monoclinic Zr₃GeSi (space group C2/m), point defect V_Zr⁰ (next to 4 Ge and 2 Si), 30-atom cell, μi = μi(pure element) by r2SCAN+SOC (remark: doubtful: it includes the strain energy of another functional's geometry) → E_f 4.00 eV
hexagonal Ni₂PdCo (space group P6̄m2), (112̄0) slab, film thickness 6.4 Å by GGA-PBEsol → magnetic moment 0.90 μ_B/atom
rhombohedral WZr₂Hf₂C₅ (space group R3m), point defect Nb_Hf (site 2 of 2), substituted fraction x = 1/6 by PET-OMat-S (machine-learned potential) (remark: doubtful: the cells may differ in a second way, such as a distortion that only some of them made, so their differences needn't come from the stated change) → ΔE_sub 0.78 eV
rhombohedral Mo₇Nb (space group R3̄m) by HSE → N(E) within ~0.4 eV of EF 0.408 states/eV per atom
BaPt2Zn4 (space group P42/mnm), Pd substituting for Pt, 1 in 8 by HSE → N(E) within ~0.4 eV of EF 0.240 states/eV per atom
orthorhombic Sn₂MgO₃ (space group Pmmn) by r2SCAN+D3(BJ) → calculated E_gap 1.21 eV
A15 triniobium aluminide, point defect Zn_Nb, substituted fraction x = 1/24 by GGA-PBEsol → N(E) within ~0.4 eV of EF 1.049 states/eV per atom
hexagonal ZnCsAs (space group P6̄m2) by GGA-PBEsol → compression modulus 33 GPa
rhombohedral TiVCN (space group R3m) by HSE → N(E) within ~0.4 eV of EF 0.366 states/eV per atom
cubic AlPdPtMg (space group F4̄3m) by optB88-vdW → N(E) within ~0.2 eV of EF 0.363 states/eV per atom, ⟨vF⟩ 9.076 10⁵ m/s
monoclinic Cu₂Ag₅ (space group C2/m), (100) slab, film thickness 9.5 Å by r²SCAN → work function Φ 4.26 eV
AgCd2GaS2Se2 (space group Cm), Cl substituting for Se (next to 3 Cd and 1 Ga), 1 in 8 by r2SCAN+D3(BJ)-ATM (remark: doubtful: it includes the strain energy of another functional's geometry) → ΔE_sub 0.04 eV